| crystal | symmetry | case | method | result |
|---|---|---|---|---|
| Mg3RuPd2Si3 | No. 189 | - | HSE12s | density of electronic states g(E) within roughly 0.2 eV on either side of the Fermi level 0.358 states/eV per atom |
| GeSi6C | No. 38 | uniaxial strain ∥ [001]: +1.5%, transverse dimensions constant | DFT-PBEsol | density of electronic states g(E) within roughly 0.2 eV on either side of the Fermi level 0.122 states/eV per atom; strain energy per atom 1.679 meV per atom; σ (uniaxial, tension positive) 2.262 GPa |
| Au3Ag4Zn2In3 | No. 156 | - | DFT-PBEsol | calculated bandgap energy 0.00 eV |
| NiTaNb2W4 | C2/m | -1% biaxial strain in the (001) plane | PET-OMAD-S (machine-learned potential) | mean atomic volume 15.6 Å³ per atom |